Simulation summary

DFT (r2SCAN) gives CaO₁₂Ti₄Zn₃ [Im3̄] a net moment of 0.00 μB/atom. DFT (r2SCAN) predicts that Ge₄O₉Sr [P321] has a density of 4.87 g/cm³, an energy above competing phases of -7 meV/atom and a cohesive energy of 5.14 eV/atom.